Calculated properties

HSE06 gives monoclinic AgCrO3F (C2/m) a theoretical band gap of 2.8 eV.

r2SCAN gives orthorhombic La2Co2Al (Cmmm) a ΔE_f of -0.1 eV atom⁻¹.

r2SCAN predicts that Li2PaNpO6 (R-3) has a mean Li Bader volume of 3.3 Å^3, a mean Pa Bader volume of 15.8 Å^3, a mean Np Bader volume of 15.0 Å^3 and a mean O Bader volume of 15.3 Å^3.

r2SCAN+U predicts that Ba2CaCoV2F14 (C2/c) has a stiffness coefficient c46 of -1.3 GPa.

r2SCAN gives orthorhombic CaPtIn2 (Cmcm) a stiffness coefficient c11 of 123 GPa, a stiffness coefficient c12 of 51.6 GPa, a stiffness coefficient c13 of 72.0 GPa, a stiffness coefficient c22 of 105 GPa, a stiffness coefficient c23 of 50.9 GPa and a stiffness coefficient c33 of 104 GPa.

r2SCAN+U predicts that Na2Mn3O7 (P-1) has an energy above the convex hull of 0.0 meV/atom and a volumetric mass density of 3.91 g/cm3.

r2SCAN predicts that beta-tin(II) diphosphate (P-1) has a ΔE_f of -2.0 eV atom⁻¹.

r2SCAN predicts that SrMnAs2 (P4/nmm) has a reflectivity at 450 nm of 33 %, a reflectivity at 550 nm of 33 %, a reflectivity at 633 nm of 33 % and a reflectivity at 650 nm of 34 %.